## CdP2 (Pna2_1), neutral Vac_Cd, supercell of 24 atoms, under cadmium-rich conditions
r2SCAN meta-GGA results
formation energy: 2.89 eV